tetragonal Ni2RhTa (P4/mmm) / DFT (PBEsol) / lowest optical phonon at the zone centre (negative if imaginary): 127.8 cm⁻¹
tetragonal PbAuSeF (P4/nmm) / PET-MAD-S 1.6 (machine-learned potential) / lowest optical phonon at the zone centre (negative if imaginary): -69.68 cm⁻¹